[HSE06 on r²SCAN geometries] Zn2SnO4 (P4122) with Sb on 6.25% of the Zn sites (1.5×10²¹ cm⁻³), periodic array of neutral dopants, site beside 4 O, at the undoped r2SCAN lattice, site symmetry 2, no spin-orbit coupling (remark: not checked against measurements): calculated center of gravity of the in-gap impurity band relative to the valence-band maximum = 1.44 eV, calculated lower edge of the impurity band (IB) in the bandgap relative to EV = 1.11 eV, calculated energy above the VBM of the top of the impurity band in the bandgap = 1.50 eV, occupied fraction of the impurity-derived gap states = 100 %, Sb contribution to the impurity band in the band gap = 30 %, percentage of the dopant-induced band in the gap residing on the atoms next to antimony = 48 %